Calculated properties

Within DFT (PBEsol), Sc4Zn3CdSn4 (space group Imm2) is found to have a density of states within about 0.4 eV of the Fermi energy of 0.431 states/eV per atom.

In5AlN3P3 (space group P3m1) (+3.6% shear strain between [0001] and [1-100]) was studied in DFT (PBEsol), where its density of states within about 0.4 eV of the Fermi energy equals 0.068 states/eV per atom, its energy difference ΔE with respect to the unstrained lattice equals 2.295 meV atom⁻¹ and its shear stress equals 1.063 GPa.